According to r2SCAN+rVV10, C16H18N2O [P-1] has a number of electrons in occupied 2p states per N atom of 3.8 and a centroid of the occupied N 2p PDOS (E_VBM = 0) of -4.63 eV.